DFT results

| formula | symmetry | method | elastic stiffness constant C12 [GPa] | elastic stiffness constant C13 [GPa] | elastic stiffness constant C33 [GPa] | elastic stiffness constant C44 [GPa] | maximum site-projected spin moment [μB] | Poisson's ratio (Voigt–Reuss–Hill average) |
|---|---|---|---|---|---|---|---|---|
| Au1 Fe1 Pt2 | #166 | PBEsol | 173.2 | 155.7 | 312.9 | 38.91 | 2.985 | 0.367 |